{"formula": "TiS2I2", "sg": "C2/m", "case": "neutral antisite Ti on the I sublattice, simulation box of 30 atoms", "xc": "LDA", "remark": "doubtful: the moment doesn't fit the electron count, so bands are partly filled on this k-mesh", "total spin moment per cell [μB]": 1.707, "max. atomic spin moment ms [μB]": 0.961}
{"formula": "rhombohedral potassium hexachlorocadmate (K₄CdCl₆)", "sg": "R-3c, No. 167", "case": "Liᵢ⁰ defect, 44 atoms per supercell", "xc": "PBEsol", "remark": "doubtful: the moment doesn't fit the electron count, so bands are partly filled on this k-mesh", "total spin moment per cell [μB]": 0.750, "max. atomic spin moment ms [μB]": 0.124}
{"formula": "trigonal In₅GaP₄Sb₂", "sg": "P3m1, No. 156", "case": "Vac_In⁰ defect (site 3 of 5), 36 atoms per supercell", "xc": "PBEsol", "remark": "doubtful", "total spin moment per cell [μB]": 0.388, "max. atomic spin moment ms [μB]": 0.037}
{"formula": "X1-lanthanum oxyorthosilicate", "case": "H_O defect (site 4 of 5), substituted fraction x = 1/40", "xc": "r²SCAN", "total spin moment per cell [μB]": 1, "max. atomic spin moment ms [μB]": 0.085}
{"formula": "cristobalite-type germanium dioxide", "sg": "P4₁2₁2, No. 92", "case": "Ag_Ge defect, substituted fraction x = 1/8", "xc": "PBEsol", "total spin moment per cell [μB]": 1, "max. atomic spin moment ms [μB]": 0.188}
{"formula": "CdZn3S2Se2", "sg": "Amm2", "case": "As substituting for S (next to 2 Cd and 2 Zn), 25% As", "xc": "r²SCAN", "remark": "doubtful", "total spin moment per cell [μB]": 0.347, "max. atomic spin moment ms [μB]": 0.098}
{"formula": "monoclinic MgO₈Cl₂", "sg": "P2₁/c, No. 14", "case": "S_Cl defect, substituted fraction x = 1/8", "xc": "r²SCAN", "total spin moment per cell [μB]": 1, "max. atomic spin moment ms [μB]": 0.500}
{"formula": "Pt₃NiO₈", "case": "Vac_Pt⁰ defect in a sheet, 36 atoms per supercell", "xc": "HSE06", "remark": "doubtful", "total spin moment per cell [μB]": 4}